compound, space group, system, theory, remark, result
AlIrNbLi, "P4̄2m, no. 111", +0.8% biaxial strain in the (100) plane, r2SCAN+SOC, -, DOS within ~0.4 eV of E_F 0.197 states/eV per atom
Ag3InGa2Se6, C2/m, +4.5% uniaxial strain along [100], r2SCAN, "doubtful: the cells may differ in a second way, such as a distortion that only some of them made, so their differences needn't come from the stated change", DOS within ~0.4 eV of E_F 0.119 states/eV per atom; strain energy 1.618 meV/atom; uniaxial stress σ (positive in tension) 1.564 GPa
L10 NiMn, "P4/mmm, no. 123", -, LDA, -, DOS within ~0.4 eV of E_F 1.086 states/eV per atom; highest spin moment of any atom 2.890 μ_B
Hf₃WO₈, "Immm, no. 71", -, v2-sregTM, -, DOS within ~0.4 eV of E_F 0.511 states/eV per atom